r2SCAN run on YFeCo₂ (R-3m) finished: d ln μ/d ln V of the magnetic moment μ = 0.75, B = 128 GPa